Computed values

solid Al(NMe3)H3, molecular crystal, space group R3m, 1 formula unit per primitive cell, hypothetical packing copied from the Ga analogue by rev-vdW-DF2 (remark: this method missed its lab check on differences between like compounds; probably too high, as the crystal has no thermal expansion or disorder; the crystal has an imaginary mode) -> entropy change from crystal to vapour at 298 K and a pressure of 1 bar 150 J/(mol K)
solid Cu(C11H19O2)(C8H18Si2) (C11H19O2 has SMILES CC(C)CC(=O)C=C([O-])C(C)(C)C, C8H18Si2 has SMILES C[Si](C)(C)C#C[Si](C)(C)C), 4 formula units per primitive cell of the P21/c molecular crystal by rev-vdW-DF2 (remark: this method missed its lab check on differences between like compounds; probably too high, as the crystal has no thermal expansion or disorder; a very soft mode may overstate the entropy and pressure) -> entropy change from crystal to vapour at 298 K and a pressure of 1 bar 301 J/(mol K)
solid Cu(thd)2, 2 formula units per primitive cell of the P21/c molecular crystal by rev-vdW-DF2 (remark: this method missed its lab check on differences between like compounds; probably too high, as the crystal has no thermal expansion or disorder; a very soft mode may overstate the entropy and pressure) -> entropy change from crystal to vapour at 298 K and a pressure of 1 bar 276 J/(mol K)
solid W(C2HF6P)(CO)5 (C2HF6P has SMILES FC(F)(F)PC(F)(F)F), molecular crystal, space group P-1, 2 formula units per primitive cell by rev-vdW-DF2 (remark: this method missed its lab check on differences between like compounds; probably too high, as the crystal has no thermal expansion or disorder; a very soft mode may overstate the entropy and pressure) -> entropy change from crystal to vapour at 298 K and a pressure of 1 bar 249 J/(mol K)
solid Al2(tmeda)(Me)6, molecular crystal, space group P21/c, 2 formula units per primitive cell by rev-vdW-DF2 (remark: this method missed its lab check on differences between like compounds; probably too high, as the crystal has no thermal expansion or disorder; a very soft mode may overstate the entropy and pressure) -> entropy change from crystal to vapour at 298 K and a pressure of 1 bar 260 J/(mol K)
solid-phase Hf(NO3)4, P21/c molecular solid, 4 f.u. in each primitive cell, hypothetical packing borrowed from the analogous titanium compound by rev-vdW-DF2 (remark: this method missed its lab check on differences between like compounds; probably too high, as the crystal has no thermal expansion or disorder) -> entropy change from crystal to vapour at 298 K and a pressure of 1 bar 210 J/(mol K)
sublimation of 2 ZnCl2(s) to Zn2Cl4(g), framework structure, space group P21/c, 12 formula units per primitive cell by rev-vdW-DF2 (remark: this method missed its lab check on differences between like compounds; probably too high, as the crystal has no thermal expansion or disorder) -> entropy change from crystal to vapour at 298 K and a pressure of 1 bar 215 J/(mol K)
solid-phase Mn(CO)5Cl, Pnma molecular crystal, 4 f.u. per primitive cell by rev-vdW-DF2 (remark: this method missed its lab check on differences between like compounds; probably too high, as the crystal has no thermal expansion or disorder) -> entropy change from crystal to vapour at 298 K and a pressure of 1 bar 202 J/(mol K)
solid Zn4(C4H10NO)3(OMe)(Me)4 (C4H10NO has SMILES CCN([O-])CC), molecular crystal, space group R3, 1 formula unit per primitive cell by rev-vdW-DF2 (remark: this method missed its lab check on differences between like compounds; probably too high, as the crystal has no thermal expansion or disorder) -> entropy change from crystal to vapour at 298 K and a pressure of 1 bar 249 J/(mol K)
solid C6H20N4Si (SMILES CN(C)N[Si](C)(C)NN(C)C), 2 formula units per primitive cell of the P-1 molecular crystal by rev-vdW-DF2 (remark: this method missed its lab check on differences between like compounds; probably too high, as the crystal has no thermal expansion or disorder; a very soft mode may overstate the entropy and pressure) -> entropy change from crystal to vapour at 298 K and a pressure of 1 bar 247 J/(mol K)
solid-phase Cr(C6H6)(CO)3, 2 formula units per primitive cell of the P21/m molecular crystal by rev-vdW-DF2 (remark: this method missed its lab check on differences between like compounds; probably too high, as the crystal has no thermal expansion or disorder) -> entropy change from crystal to vapour at 298 K and a pressure of 1 bar 194 J/(mol K)
1/2 Ta2Cl10(s) → TaCl5(g), 3 formula units per primitive cell of the C2/m molecular crystal by rev-vdW-DF2 (remark: this method missed its lab check on differences between like compounds; probably too high, as the crystal has no thermal expansion or disorder) -> entropy change from crystal to vapour at 298 K and a pressure of 1 bar 189 J/(mol K)
sublimation Ga2(mmp)2Cl4(s) → Ga2(mmp)2Cl4(g), 2 formula units per primitive cell of the P21/c molecular crystal by rev-vdW-DF2 (remark: this method missed its lab check on differences between like compounds; probably too high, as the crystal has no thermal expansion or disorder) -> entropy change from crystal to vapour at 298 K and a pressure of 1 bar 244 J/(mol K)
solid Si2H6S (SMILES [SiH3]S[SiH3]), molecular crystal, space group Pbcn, 8 formula units per primitive cell by rev-vdW-DF2 (remark: this method missed its lab check on differences between like compounds; probably too high, as the crystal has no thermal expansion or disorder) -> entropy change from crystal to vapour at 298 K and a pressure of 1 bar 178 J/(mol K)
solid Ru(tfac)2(CO)2, P-1 molecular crystal, primitive cell of 2 formula units, disorder represented by an ordered model by rev-vdW-DF2 (remark: this method missed its lab check on differences between like compounds; probably too high, as the crystal has no thermal expansion or disorder) -> entropy change from crystal to vapour at 298 K and a pressure of 1 bar 245 J/(mol K)
solid Rh(hfac)(C2H4)2, Pnma molecular crystal, 4 f.u. per primitive cell by rev-vdW-DF2 (remark: this method missed its lab check on differences between like compounds; probably too high, as the crystal has no thermal expansion or disorder) -> entropy change from crystal to vapour at 298 K and a pressure of 1 bar 224 J/(mol K)